Simulation summary

r²SCAN ΔSCF predicts that a metal with a share of the trapped electrons at an O vacancy (charge 0) in amorphous InGaZnO₄ cooled from the melt at 270 K/ps (remark: not checked against measurements; a learned potential made the glass; some sites may ionize in a larger cell; some sites aren't minima in HSE06; some sites include a lasting rearrangement of the glass) has a core-level Ga 2p binding-energy shift (relative to its element's mean in the defect-free film, mean over 20 sites where that is Ga) of -0.43 eV, a core-level Ga 2p binding-energy shift (relative to its element's mean in the defect-free film, lowest of 20 sites where that is Ga) of -0.90 eV, a core-level Ga 2p binding-energy shift (relative to its element's mean in the defect-free film, highest of 20 sites where that is Ga) of 0.08 eV, a scatter (1σ) of the core-level Ga 2p binding-energy shift (over 20 sites where that is Ga) of 0.27 eV, a core-level Ga 2p binding-energy shift (relative to its element's mean in the defect-free film, mean over the 16 sites where it's bonded to 3 O) of -0.48 eV and a core-level Ga 2p binding-energy shift (relative to its element's mean in the defect-free film, mean over the 4 sites where it's bonded to 4 O) of -0.22 eV.

HSE06 ΔSCF on r²SCAN geometries gives a Ga atom (neighbours O at 1.86, 1.93, 1.95, 1.96 and 2.00 Å; nearest metal Ga at 2.81 Å; 2.33 Å from the defect) at interstitial H (charge +1; as a hydroxyl; nearest metals Ga at 2.3 Å, Ga at 2.3 Å, Ga at 2.8 Å, Ga at 2.8 Å and Ga at 3.2 Å) in amorphous Ga2O3 (remark: not checked against measurements; a learned potential made the glass; without the cell's charged background, about 0.2 eV higher per unit of positive charge) a core-level Ga 2p binding-energy shift (relative to its element's mean in the defect-free film) of 0.58 eV.

HSE06 ΔSCF on r²SCAN geometries gives a Ga atom (with a share of the trapped electrons; neighbours O at 1.80, 1.86 and 1.96 Å; nearest metal Ga at 2.47 Å; 1.45 Å from the defect) at an O vacancy (charge 0; the missing O was bonded to 3 Ga; nearest metals Ga at 1.4 Å, Ga at 1.7 Å, Ga at 2.1 Å, Ga at 3.5 Å and Ga at 3.5 Å) in amorphous In-Ga-Zn oxide (In:Ga:Zn = 1:3:2) (remark: not checked against measurements; a learned potential made the glass) a core-level Ga 2p binding-energy shift (relative to its element's mean in the defect-free film) of -0.62 eV.